GaVMn₂ (No. 225) by GGA-PBE -> theoretical density 7.79 g/cm3, energy relative to the most stable decomposition products -11 meV per atom, cohesion energy 4.16 eV/atom, density of states at the Fermi energy 0.82 per eV per atom
Be₄Pt₄Y (No. 129) by GGA-PBEsol -> theoretical density 12.63 g/cm3, density of states at the Fermi energy 0.22 per eV per atom
Si₃B₄O₁₂ (No. 36) by r²SCAN -> theoretical density 1.18 g/cm3, energy relative to the most stable decomposition products 42 meV per atom, cohesion energy 6.56 eV/atom
Sc3MnSi3 (C2/m) by GGA-PBE -> theoretical density 3.78 g/cm3, energy relative to the most stable decomposition products 6 meV per atom, cohesion energy 5.02 eV/atom, density of states at the Fermi energy 0.64 per eV per atom
Mg₃Er₂Ca₂ (No. 139) by GGA-PBE -> theoretical density 3.84 g/cm3, energy relative to the most stable decomposition products 25 meV per atom, density of states at the Fermi energy 1.10 per eV per atom
GaCuTh (No. 194) by r²SCAN -> theoretical density 9.61 g/cm3, cohesion energy 4.68 eV/atom, density of states at the Fermi energy 0.52 per eV per atom
InAuLa₂ (No. 225) by r²SCAN -> theoretical density 8.35 g/cm3, cohesion energy 4.09 eV/atom, density of states at the Fermi energy 0.647 per eV per atom
MnF₃ (No. 167) by r²SCAN -> theoretical density 3.43 g/cm3, energy relative to the most stable decomposition products -100 meV per atom, cohesion energy 4.31 eV/atom, density of states at the Fermi energy 0.06 per eV per atom; vs experiment: MnF3 (C2/c): cohesive energy 4.12 eV per atom (heats of formation); MnF3 (triclinic, distorted rhombohedral, P-1): density 3.66 g/cm³ (powder, X-ray diffraction)